Computed values

At the r2SCAN level, Au substituting for Si at the Σ5 (310)[001] symmetric tilt grain boundary in diamond-cubic Si (charge number 0, interfacial solute concentration of one atom per 0.94 nm^2) (remark: not checked against measurements) shows a min E_seg vs. substitutional solute in bulk Si (E_seg < 0: segregation favored) of -0.65 eV.